Simulation summary

formula & functional & remark & interfacial energy of the grain boundary [J m-2] \\
\hline
(21$\bar{3}$4) twin in hcp Hf & PBEsol & the same calculation in r2SCAN missed its lab check & 0.901 \\